Computed values

With HSE06, we obtain for a Nᵢ center in wurtzite gallium nitride (P6₃mc) (charge +1, spin 1, about Cs symmetry, nucleus: Ga with 4 N at 1.96 Å, 2.91 Å from the atom with the most spin) (remark: the isotropic part lacks core polarization) a ⁶⁹Ga principal hyperfine coupling constant (smallest in magnitude) of -7.57 MHz, an intermediate-magnitude principal value of the ⁶⁹Ga hyperfine tensor of -9.48 MHz and a ⁶⁹Ga A-tensor eigenvalue of largest magnitude of -9.60 MHz.